Computed values

crystal	symmetry	method	result
Ga3Ni2Y	P6/mmm	r²SCAN	resistivity times mean free path along worst axis 18.4 ×10⁻¹⁶ Ω m²
Zr3C2S	P6_3/mmc	r²SCAN	resistivity times mean free path along worst axis 47.0 ×10⁻¹⁶ Ω m²
SnZn2Rh5B2	P4/mbm	r²SCAN	resistivity times mean free path along worst axis 38.8 ×10⁻¹⁶ Ω m²
Mn3As	Cmcm	r²SCAN	resistivity times mean free path along worst axis 320 ×10⁻¹⁶ Ω m²
Fe5Mn2V	I4/mmm	r²SCAN	resistivity times mean free path along worst axis 20.5 ×10⁻¹⁶ Ω m²; spin polarisation of current 17 %
Al3Ag2IrZrHf2	Amm2	r²SCAN	resistivity times mean free path along worst axis 23.0 ×10⁻¹⁶ Ω m²
SnZn4Ag3Ba2	P-4m2	r²SCAN	resistivity times mean free path along worst axis 43.7 ×10⁻¹⁶ Ω m²
Rh2Bi5O12	C2/m	r²SCAN	resistivity times mean free path along worst axis 144 ×10⁻¹⁶ Ω m²
Ba2Sn8Bi	P-1	r²SCAN	resistivity times mean free path along worst axis 38.7 ×10⁻¹⁶ Ω m²
RhHfSi2	Cmcm	r²SCAN	resistivity times mean free path along worst axis 27.1 ×10⁻¹⁶ Ω m²
Ca2NiZn4Ga3	P-4m2	r²SCAN	resistivity times mean free path along worst axis 23.3 ×10⁻¹⁶ Ω m²
Ir2CrTiB2	P-62m	r²SCAN	resistivity times mean free path along worst axis 80.5 ×10⁻¹⁶ Ω m²; spin polarisation of current -7 %
Sc8CoZn2	C2/m	r²SCAN	resistivity times mean free path along worst axis 96.7 ×10⁻¹⁶ Ω m²
Pd2AsO4	P-1	r²SCAN	resistivity times mean free path along worst axis 191 ×10⁻¹⁶ Ω m²; spin polarisation of current -34 %
RuZr4Hf	C2/m	r²SCAN	resistivity times mean free path along worst axis 23.8 ×10⁻¹⁶ Ω m²
Pt5Ni6V	Immm	r²SCAN	resistivity times mean free path along worst axis 10.9 ×10⁻¹⁶ Ω m²; spin polarisation of current 4 %
Ni15CoGe4	P4/mmm	r²SCAN	resistivity times mean free path along worst axis 49.0 ×10⁻¹⁶ Ω m²; spin polarisation of current 39 %
Co3Rh2	Immm	r²SCAN	resistivity times mean free path along worst axis 10.3 ×10⁻¹⁶ Ω m²; spin polarisation of current 25 %
Zn16Ti	Cmcm	r²SCAN	resistivity times mean free path along worst axis 29.4 ×10⁻¹⁶ Ω m²
Ga2Pd8Zr	C2/m	r²SCAN	resistivity times mean free path along worst axis 20.7 ×10⁻¹⁶ Ω m²
ZrMn2CP	Cmcm	r²SCAN	resistivity times mean free path along worst axis 39.9 ×10⁻¹⁶ Ω m²
PdSc2Ge3	Cm	r²SCAN	resistivity times mean free path along worst axis 20.9 ×10⁻¹⁶ Ω m²
Sr5CaZn4	P4/mmm	r²SCAN	resistivity times mean free path along worst axis 28.7 ×10⁻¹⁶ Ω m²
AgBaSi	Immm	r²SCAN	resistivity times mean free path along worst axis 76.5 ×10⁻¹⁶ Ω m²